β-Ga2O3 (space group C2/m), Mn on Ga's site, charge 0, spin 2, on the Ga site with 6 O at a mean 2.00 Å, about C1 symmetry, nucleus: Ga with 6 O at 1.90 to 2.13 Å, 3.06 Å from the atom with the most spin
functional: HSE06
remark: the isotropic part lacks core polarization
A_iso(⁶⁹Ga): 8.50 MHz
⁶⁹Ga anisotropic hyperfine parameter b (A∥ = a + 2b): 0.69 MHz

GaN (gallium(III) nitride), iron at the gallium position next to an interstitial hydrogen atom, charge 0, spin 2, about Cs symmetry, nucleus: Ga with 4 N at 1.94 to 1.96 Å, 2.93 Å from the atom with the most spin, mean of 2 alike
functional: HSE06
remark: the isotropic part lacks core polarization
A_iso(⁶⁹Ga): 7.70 MHz
⁶⁹Ga anisotropic hyperfine parameter b (A∥ = a + 2b): 0.84 MHz

GaAs (gallium(III) arsenide), fluorine at the arsenic position, charge +1, spin 1/2, about Cs symmetry, nucleus: Ga with 3 As at 2.45 to 2.48 Å, with the most spin
functional: PBEsol on HSE06 geometries
remark: this charge is never the stable one; the isotropic part lacks core polarization
A_iso(⁶⁹Ga): 1073 MHz
⁶⁹Ga anisotropic hyperfine parameter b (A∥ = a + 2b): 63.5 MHz

GaP (gallium(III) phosphide), gallium–phosphorus divacancy, charge -1, spin 1/2, about Cs symmetry, nucleus: Ga with 4 P at 2.36 to 2.38 Å, 3.73 Å from the atom with the most spin, mean of 2 alike
functional: PBEsol on HSE06 geometries
remark: this charge is never the stable one; the isotropic part lacks core polarization
A_iso(⁶⁹Ga): 41.5 MHz
⁶⁹Ga anisotropic hyperfine parameter b (A∥ = a + 2b): 1.97 MHz

monoclinic InGaZnO₄ (indium gallium zinc oxide) (space group P2/m, No. 10), tin at the gallium position next to an interstitial fluorine atom, Ga and Zn ordered in rows, charge +1, spin 1/2, about Cs symmetry, nucleus: Ga with 4 O at 1.81 to 1.86 Å, 1.81 Å from the atom with the most spin
functional: DD-PBE0 on HSE06 geometries
remark: the isotropic part lacks core polarization
A_iso(⁶⁹Ga): -75.8 MHz
⁶⁹Ga anisotropic hyperfine parameter b (A∥ = a + 2b): 1.30 MHz

cassiterite (stannic oxide), gallium at the tin position, charge +1, spin 1, about C2v symmetry, nucleus: Ga with 6 O at 1.90 to 2.21 Å, part of the defect, 2.21 Å from the atom with the most spin
functional: HSE06
remark: the isotropic part lacks core polarization
A_iso(⁶⁹Ga): -27.0 MHz
⁶⁹Ga anisotropic hyperfine parameter b (A∥ = a + 2b): 0.63 MHz